First-principles data

r²SCAN run on calcium iron cobalt phosphide CaFeCoP2 (space group I-4m2, No. 119), (100) slab, 7.6 Å slab (remark: doubtful) finished: N(E) within ~0.2 eV of EF = 0.903 states/eV per atom
AM05 run on PbSi2Ge3 (space group Imm2, No. 44), (010) slab, 6.1 Å slab finished: N(E) within ~0.2 eV of EF = 0.276 states/eV per atom
PBE+rVV10L run on ReSTe (space group P63mc, No. 186) finished: N(E) within ~0.2 eV of EF = 0.814 states/eV per atom
GGA-PBE run on Hf5C2N3 (space group I4/mmm, No. 139), (110) slab, 6.8 Å slab finished: N(E) within ~0.2 eV of EF = 0.224 states/eV per atom
GGA-PBE run on yttrium, film, in (0001) orientation,, roughly 11 Å in thickness, outermost Y sites occupied by Hf finished: N(E) within ~0.2 eV of EF = 2.147 states/eV per atom
GGA-PBEsol run on MnP-type palladium monosilicide (space group Pnma, No. 62) finished: N(E) within ~0.2 eV of EF = 0.255 states/eV per atom
WC run on Ru2CoCuAl2 (space group Cmmm), (100) surface, 4.1 Å film finished: N(E) within ~0.2 eV of EF = 1.128 states/eV per atom, spin polarisation near the Fermi level = -48.95 %, largest local magnetic moment (spin contribution) = 1.484 Bohr magnetons
PBE+D3(BJ) run on HfSTe (space group P3m1, No. 156), atomically thin sheet, 4-layer slab (remark: doubtful: the differences between the cells may be largely numerical noise or rounding) finished: N(E) within ~0.2 eV of EF = 0.220 states/eV per atom
DFT-LDA run on Ir-Cd compound Ir4Cd (space group R-3m, No. 166) finished: N(E) within ~0.2 eV of EF = 0.916 states/eV per atom
PBE+rVV10L run on W2GeSi3 (space group Amm2, No. 38) (remark: doubtful) finished: N(E) within ~0.2 eV of EF = 0.123 states/eV per atom
GGA-PBE run on Ti2CN (space group Pmmn, No. 59), (100) slab, 9.0 Å slab finished: N(E) within ~0.2 eV of EF = 0.429 states/eV per atom
DFT-LDA run on gold (space group I4/mmm, No. 139), (001) slab, 8.6 Å slab (remark: doubtful) finished: N(E) within ~0.2 eV of EF = 0.328 states/eV per atom
rev-vdW-DF2 run on tantalum nickel selenide (space group Cmcm, No. 63), atomically thin sheet, 2-layer slab finished: N(E) within ~0.2 eV of EF = 0.207 states/eV per atom
r²SCAN run on epsilon-Ti2N (space group P42/mnm), (001) surface, 7.5 Å film finished: N(E) within ~0.2 eV of EF = 0.864 states/eV per atom
AM05 run on Fe-Co-Ni compound Fe2CoNi (space group P4/mmm, No. 123), (110) slab, 6.1 Å slab (remark: doubtful: the cell's symmetry or starting geometry may have kept it from a lower structure) finished: N(E) within ~0.2 eV of EF = 0.937 states/eV per atom, spin polarisation near the Fermi level = -66.21 %, largest local magnetic moment (spin contribution) = 2.926 Bohr magnetons
DFT-LDA run on Mn-Zn compound MnZn (space group Pm-3m, No. 221) finished: N(E) within ~0.2 eV of EF = 0.598 states/eV per atom, Fermi velocity averaged over the Fermi surface = 2.755 10⁵ m/s, spin polarisation near the Fermi level = -62.41 %, largest local magnetic moment (spin contribution) = 2.643 Bohr magnetons [expt.: Mn0.50Zn0.50 (alloy, β1, CsCl type, Pm-3m): ordered moment = 3.4 μB (for Mn, canted, total Mn moment, neutron diffraction)]
optB88-vdW run on barium disilicide (space group P6/mmm, No. 191) finished: N(E) within ~0.2 eV of EF = 0.588 states/eV per atom
GGA-PBEsol run on V-Fe-Al compound VFe2Al (space group Fm-3m, No. 225) (remark: doubtful) finished: N(E) within ~0.2 eV of EF = 0.094 states/eV per atom
r²SCAN run on WAs2 (space group C2/m), (110) surface, 12.4 Å film finished: N(E) within ~0.2 eV of EF = 0.522 states/eV per atom
GGA-PBEsol run on Ni, (110) film, about 7 Å thick finished: N(E) within ~0.2 eV of EF = 1.776 states/eV per atom, spin polarisation near the Fermi level = -83.68 %, largest local magnetic moment (spin contribution) = 0.799 Bohr magnetons
DFT-LDA run on TiAl2, (010) film, about 12 Å thick, with Co for the outermost Al finished: N(E) within ~0.2 eV of EF = 0.997 states/eV per atom, largest local magnetic moment (spin contribution) = 0.000 Bohr magnetons
PBEsol+SOC run on zinc, film, in (0001) orientation,, thickness: approx. 7 Å finished: N(E) within ~0.2 eV of EF = 0.219 states/eV per atom
GGA-PBE run on palladium nickel germanide PdNiGe2 (space group Pmn21, No. 31), (100) slab, 7.1 Å slab finished: N(E) within ~0.2 eV of EF = 0.459 states/eV per atom
GGA-PBEsol run on Ga-Al compound GaAl (space group Cmmm, No. 65), (100) slab, 6.1 Å slab finished: N(E) within ~0.2 eV of EF = 0.467 states/eV per atom
GGA-PBE run on Ti-Mo compound TiMo (space group Cmmm, No. 65), (010) slab, 11.7 Å slab finished: N(E) within ~0.2 eV of EF = 1.226 states/eV per atom
GGA-PBE run on Si2CGe (space group R3m, No. 160) finished: N(E) within ~0.2 eV of EF = 0.239 states/eV per atom, Fermi velocity averaged over the Fermi surface = 8.147 10⁵ m/s
GGA-PBE run on PtBiTe (space group P213), (001) surface, 10.2 Å film finished: N(E) within ~0.2 eV of EF = 0.479 states/eV per atom
GGA-PBE run on Cu-Al compound CuAl4 (space group C2/m, No. 12), (001) slab, 17.8 Å slab finished: N(E) within ~0.2 eV of EF = 0.356 states/eV per atom
WC run on magnesium tantalum nitride MgTaN2, film, in (110) orientation,, roughly 9 Å in thickness, corresponding to a {100} face of the cubic parent finished: N(E) within ~0.2 eV of EF = 0.172 states/eV per atom
vdW-DF2 run on molybdenum, film, in (111) orientation,, roughly 8 Å in thickness, outermost Mo sites occupied by Fe finished: N(E) within ~0.2 eV of EF = 0.775 states/eV per atom, spin polarisation near the Fermi level = -12.41 %, largest local magnetic moment (spin contribution) = 2.438 Bohr magnetons
GGA-PBEsol run on tr3-calcium disilicide finished: N(E) within ~0.2 eV of EF = 0.287 states/eV per atom, Fermi velocity averaged over the Fermi surface = 4.043 10⁵ m/s
GGA-PBE run on Heusler FeCo2Ge (space group Fm-3m) (remark: doubtful) finished: N(E) within ~0.2 eV of EF = 0.787 states/eV per atom, spin polarisation near the Fermi level = -52.26 %